- MgPb (100) (Pmma, orthorhombic), t<sub>film</sub> = 13.3 Å: DFT-PBE (remark: doubtful: it includes the strain energy of another functional's geometry) E<sub>surf</sub> 0.35 J/m^2
- B1 InN (001), t<sub>film</sub> = 7.0 Å: PET-MAD-S 1.6 (machine-learned potential) E<sub>surf</sub> 0.94 J/m^2
- IrSbTe (010) (Pca2<sub>1</sub>, orthorhombic), t<sub>film</sub> = 12.8 Å: MACE-MPA-0 (machine-learned potential) E<sub>surf</sub> 0.72 J/m^2
- NiCo2Ge2 (P3m1), (11-20) surface, 5.7 Å film: PW91 (remark: doubtful: it includes the strain energy of another functional's geometry) E<sub>surf</sub> 1.51 J/m^2